Calculated properties

Ca<sub>2</sub>Pt (space group P-62m) / r²SCAN / imaginary dielectric function ε<sub>2</sub> (interband only) at 3 eV 5.4 / imaginary dielectric function ε<sub>2</sub> (interband only) at 5 eV 5.9
Sc<sub>2</sub>PdGa<sub>8</sub> (space group P4/mmm) / r²SCAN / imaginary dielectric function ε<sub>2</sub> (interband only) at 0.5 eV 47 / imaginary dielectric function ε<sub>2</sub> (interband only) at 0.75 eV 40 / imaginary dielectric function ε<sub>2</sub> (interband only) at 1 eV 40 / imaginary dielectric function ε<sub>2</sub> (interband only) at 1.25 eV 37 / imaginary dielectric function ε<sub>2</sub> (interband only) at 1.5 eV 32 / imaginary dielectric function ε<sub>2</sub> (interband only) at 2 eV 32